First-principles data

crystal & space group & case & method & remark & result \\
\hline
gas-phase abstraction ScCp2Cl + SiCl3 → ScCp2 + SiCl4 & - & - & transition-state theory with Eckart tunneling on r2SCAN-D4//ωB97X-D3(BJ) & not checked against measurements; in ωB97M-V at 300 °C it's limited by the products' separation, so only an upper bound; overstated, as the saddle lies below the reactants & log₁₀ of the rate coefficient in cm³ molecule⁻¹ s⁻¹ at 100 °C in the high-pressure limit -16.9; log₁₀ of the rate coefficient in cm³ molecule⁻¹ s⁻¹ at 200 °C in the high-pressure limit -15.6; log₁₀ of the rate coefficient in cm³ molecule⁻¹ s⁻¹ at 300 °C in the high-pressure limit -14.7; log₁₀ of the rate coefficient in cm³ molecule⁻¹ s⁻¹ at 400 °C in the high-pressure limit -14.2 \\
GaN & - & Be_Ga-Be_Ga, net charge -1, electron spin 1/2, roughly Cs local symmetry & HSE & - & spin population summed over all Be atoms 0.01 electrons; spin population summed over all Ga atoms 0.00 electrons; spin population summed over all N atoms 1.00 electrons \\
TaAs & I4_1md, #109 & freestanding 1.17-nm-thick (001)-oriented thin film, thickness: 8 atomic layers, termination: asymmetric (Ta on top), top-side adsorbate: ordered N at 8.4 atoms/nm², temperature: 300 K, transport axis: in-plane <100> with the higher conductance & PBEsol + non-self-consistent spin-orbit coupling on rescaled r2SCAN geometries & not checked against measurements & ballistic conductance per unit width at E − EF = -0.2 eV 7.14 G₀/nm; ballistic conductance per unit width at E − EF = -0.1 eV 6.74 G₀/nm; ballistic conductance per unit width at E − EF = +0.1 eV 4.10 G₀/nm; ballistic conductance per unit width at E − EF = +0.2 eV 3.63 G₀/nm \\
amorphous indium gallium zinc oxide with an atomic ratio of In:Ga:Zn = 2:3:1 & - & O atom (neighbours Ga at 1.89 Å (which has 3 O), Zn at 1.99 Å (4 O), Zn at 2.01 Å (4 O), Zn at 2.20 Å (5 O); 3.11 Å from the defect) at an O vacancy (charge +1; the missing O was bonded to 1 In and 2 Ga; nearest metals In at 1.4 Å, Ga at 2.0 Å, Ga at 2.4 Å, In at 3.3 Å and Zn at 3.5 Å) & r²SCAN & a learned potential made the glass; this form is never the stable one in HSE06 & spin-up minus spin-down s-electron count in the atomic PAW sphere 0.004 electrons; p-electron spin moment of the atom within its PAW sphere 0.055 electrons \\